Simulation summary

Calculations on a slab model of the tetragonal ZrO2 (101) surface (P42/nmc, free-standing, 6 cation layers) (indexed with a = 3.6 Å, b = 3.6 Å, c = 5.2 Å, no adsorbates, Lu-doped in the second cation layer, 2 Lu on Zr sites and 1 O vacancy per 45 Å² cell) with r²SCAN+rVV10 (remark: not checked against measurements) yield an effective coordination number averaged over Lu sites of 7.45, an average length of the bonds formed by lutetium of 2.277 angstrom, a mean net atomic charge of Lu from Bader analysis of 2.15 e, a shortest Lu–Lu distance of 3.63 angstrom, a smallest separation between lutetium and a vacant oxygen site of 4.07 angstrom and an average change in bond vectors far from the dopants of 0.02 angstrom.